[LDA] As in Cu at 500 °C: binding energy of the vacancy–solute complex = 0.463 eV, impurity–vacancy exchange barrier = 0.533 eV, relaxation volume of the impurity atom = 4.77 Å^3, solute diffusion coefficient as log₁₀ D (D in cm²/s) = -13.63
[r2SCAN] PuIr4B4 (P42/n): formation enthalpy = -0.6 eV/atom
[r2SCAN+rVV10] Zn4SiTe6 (#4): atomic volume = 29 Å³/atom
[HSE06, with the vacuum from r2SCAN+rVV10] CuAlSiTe4(1 1 0) slab (#82): IP (HSE06) = 5.80 eV, HSE06 electron affinity = 4.20 eV